## Mg2Zr7Pt (space group P4/mmm, #123)
DFT-r2SCAN results
density: 6.59 g/cm³
energy above competing phases: 73 meV/atom
cohesive energy: 5.08 eV/atom
states at Fermi level: 1.01 per eV per atom

## Bi3SbI2Br2 (space group Cm)
r2SCAN with spin-orbit coupling results
share of the conduction edge's spins on one axis in r2SCAN: 95 %
valley splitting of the valence edge in r2SCAN: 0.000 meV

## LiBaVO4 (space group Cc, #9)
G0W0@r2SCAN (with r2SCAN's spin-orbit coupling added) results
calculated excess of the least direct gap over the band gap by G0W0 with spin-orbit coupling: 0.05 eV

## Sc2Ti2O5Se2 (space group I4/mmm, #139)
DFT-HSE06 results
net moment: 0.0 μB per atom